Calculations on the band of the rock of CH3 bonded to Si (mixed with the antisymmetric Si-C stretch of CH3 bonded to Si; the 2nd highest in wavenumber of 3 such; 2 modes per cell) at the reacting site after the step O-H* + SiMe3(NMe2) → O-SiMe3* + HNMe2 on α-quartz SiO2(0001) with 9.7 geminal silanols per nm² (1.4 nm² cell) with r2SCAN+rVV10 (remark: such values missed their lab check in r2SCAN+rVV10; the product may have lower forms) yield a harmonic frequency ω of the band's lowest-frequency mode of 760 cm^-1 and an upper end of the band's harmonic frequency range of 767 cm^-1.
With optB88-vdW//rev-vdW-DF2, we obtain for MoO2(acac)2 adsorbed on Mo(110) precovered with 9.1 CO per nm² (1.75 nm² cell, acac: acetylacetonate) (remark: the same calculation in rev-vdW-DF2 missed its lab check on clean surfaces; an adsorbed state may be short-lived) a ΔE_ads relative to the clean surface (positive = weaker adsorption) of 2.01 eV.